First-principles data

amorphous InGaZnO_x (In/Ga/Zn molar ratio 1/4/1), Zn atom (bonded to 4 O; 3.74 Å from the defect) at an O vacancy (charge 0; the missing O was bonded to 1 Ga and 2 Zn; nearest metals Zn at 1.5 Å, Ga at 1.7 Å, Zn at 1.9 Å, Ga at 3.2 Å and In at 3.6 Å) by LAK on r2SCAN geometries (remark: such values missed their lab check; a learned potential made the glass; includes a lasting rearrangement of the glass; the sign means little, as η is near 1) => ⁶⁷Zn NQCC (C_Q) -27.5 MHz
4H-SiC in P63mc, F on C's site next to Ti on Si's site, in its lowest form at each charge by DD-r2SCAN (remark: not checked against measurements) => relaxation volume in charge state +1 with the Fermi level at the valence band maximum 7.2 Å³, Ω_rel for q = +1 with E_F at the conduction-band minimum 7.7 Å³, rate of change of the formation energy with equibiaxial tensile strain in (001), charge +1, Fermi level at the top of the valence band -204 meV/%, rate of change of the formation energy with uniaxial-stress tensile strain along [100], q = +1, Fermi energy at the valence band edge, lowest value over orientations -97 meV/%, upper limit over orientations of the formation energy vs. tensile strain slope, uniaxial stress along [100], charge +1, Fermi energy at the valence band edge -51 meV/%
SiH3CH3 adsorbed on Si-terminated PtSi(011) (axes b < a < c) precovered with 3.8 CH3 per nm², surface cell area 1.58 nm² by rev-vdW-DF2 => d(C–H) in the adsorbate 1.10 Å, d(C–Si) in the adsorbate 1.88 Å, longest silicon-hydrogen bond length in the adsorbate 1.50 Å
HfO2, recoiling Hf atom, monoclinic baddeleyite structure, axes a < b < c, β = 99°, bonded to 7 O, 192-atom cell at 0 K, kicked along [0.39 -0.19 -1], 57° from pointing at a bonded neighbour, on a line that passes 1.2 Å from the O atom 3.5 Å ahead, one trajectory after a recoil of 42.8 eV by r2SCAN molecular dynamics (remark: may be off, as a trajectory didn't conserve energy well) => kinetic energy of the primary knock-on atom at 1040.06 fs 0.05 eV
cubic GaAs, defect pair of an O dopant on an As site and a Te dopant on an As site, q = +1, S = 1/2, approximately C1 symmetry by PBEsol on HSE06 geometries (remark: this charge is never the stable one) => total spin population on the As atoms 0.34 electrons, total spin population on the Ga atoms 0.56 electrons, total spin population on the O atoms 0.08 electrons, total spin population on the Te atoms 0.01 electrons
O_i defect in amorphous In-Ga-Zn oxide, cation ratio In:Ga:Zn = 1:3:6, site hosting a peroxide (O–O) dimer at q = 0, O neighbours Zn at 1.92, 1.95, 2.24 Å and O neighbours Zn at 1.98, 2.10 Å, n-type limit with E_F at the CBM, O chemical potential from ½O2 by HISS (remark: a learned potential made the glass; not checked against measurements, and a related check on crystals missed; one site in one model; includes a lasting rearrangement of the glass) => E^f (q = -2) -2.54 eV
exchange reaction TaHBr4(g) + AlH3(g) → TaH2Br3(g) + AlH2Br(g) by ωB97X-D3(BJ) => length of the reacting Ta–Br bond in the first reactant 2.41 Å, Mayer bond order of the reacting Ta-Br bond in the first reactant 1.21, net charge on the Ta atom in reactant 1 by Hirshfeld partitioning 0.47 e, d(Al–H) of the reacting bond in the second reactant 1.59 Å, Mayer bond index for the Al-H bond that reacts in the second reactant 0.95, Hirshfeld atomic charge q(Al) in the second reactant 0.49 e
beta-Si3N4 in P63/m, Mg on Si's site next to Mg on Si's site, charge -2, atom: N with 2 Si at 1.62 to 1.65 Å and 1 Mg at 1.93 Å, 1.9 Å from the defect by r2SCAN ΔSCF (remark: such values missed their lab check) => N 1s binding energy shift with respect to the corresponding site in the pristine bulk -2.56 eV, N 1s binding energy minus its site-averaged value in the defect-free lattice -2.46 eV, initial-state N 1s binding-energy shift with respect to the corresponding site in the pristine crystal -2.62 eV, final-state contribution to the N 1s core-level shift relative to the same site in the perfect crystal 0.06 eV